| Crystal | System | Method | Remark | Result |
|---|---|---|---|---|
| polar orthorhombic (Pca21) ZrO2 with Ti on 6.25% of the cation sites | stress-free, one quasi-random Zr30Ti2O64 cell, uniform polarization reversal with the polar and spacer layers swapping roles | PBEsol | not checked against measurements; another path to the same state is lower | switching barrier 85.2 meV per formula unit |
| Pca2₁ Hf0.5Zr0.5O2 with 6.25% Ge on the cation sites | (111)-oriented film at +1% epitaxial strain, biaxial, one Hf15Zr15Ge2O64 special quasirandom structure, uniform switching in which polar layers become spacers and vice versa | HSE06 on r2SCAN+rVV10 geometries | not checked against measurements; may be too low, as this method's own top may lie elsewhere; another path to the same state is lower | switching barrier 11.4 meV per formula unit |
| Pca2₁ ZrO2 with 6.25% Ti on the cation sites | (001)-oriented film at +1% epitaxial strain, biaxial, one Zr30Ti2O64 special quasirandom structure, uniform switching in which polar layers become spacers and vice versa | r2SCAN | not checked against measurements | switching barrier 10.0 meV per formula unit; energy of the reversed state relative to the start, with the dopants left in place 0.0 meV per formula unit; spontaneous polarization (half the charge switched along c) 43.2 μC/cm² |
| ZrO2 (polar orthorhombic, No. 29) doped with In and Ta on 12.5% and 12.5% of the cation sites respectively | zero stress, single Zr24In4Ta4O64 SQS, homogeneous polarization switching via Pbcm, O ions crossing the cation planes | HSE06 on r2SCAN+rVV10 geometries | not checked against measurements | switching barrier 157.2 meV per formula unit |